Calculated properties

| compound | symmetry | method | result |
|---|---|---|---|
| Cs₂(SH)I | No. 11 | r2SCAN+rVV10 | formation energy -1.3 eV per atom |
| Sc₄Rh₂Ga | No. 166 | r²SCAN | mean Bader charge (Sc) 1.48 e; mean Bader charge (Rh) -2.39 e; mean Bader charge (Ga) -1.14 e |